First-principles data

crystal; space group; case; functional; result
tetragonal germania; -; chromium dopant on a germanium site, charge +1, spin 1/2, about D2h symmetry, nucleus: Ge with 6 O at 1.86 to 1.92 Å, 3.44 Å from the atom with the most spin, mean of 4 alike; HSE06; "⁷³Ge quadrupolar coupling constant 16.2 MHz; nuclear quadrupole coupling asymmetry η 0.30; Voronoi spin population of the atom 0.001 electrons; net s-electron spin within the atom's projector augmented-wave sphere 0.001 electrons; N_p↑ − N_p↓ in the atom's PAW sphere 0.001 electrons"
beta-silicon nitride; P6_3/m; germanium–silicon complex (Ge_Si–Si_N), charge +2, spin 1/2, on the N site with 3 Si at a mean 1.74 Å, about Cs symmetry, nucleus: Ge with 5 N at 2.50 to 2.87 Å and 3 Si at 2.50 to 2.83 Å, part of the defect and with the most spin; DD-PBE0 on HSE06 geometries; "⁷³Ge quadrupolar coupling constant -96.4 MHz; Voronoi spin population of the atom 0.292 electrons"